{"compound": "YCsSTe", "space_group": "R3m", "method": "WC", "CBM effective mass [m0]": 0.45}
{"compound": "Cd3BeS4", "space_group": "P-43m", "system": "-0.5% biaxial strain in the (001) plane", "method": "MACE-MPA-0+D3(BJ) (machine-learned potential)", "average volume per atom [Å3/atom]": 21.7}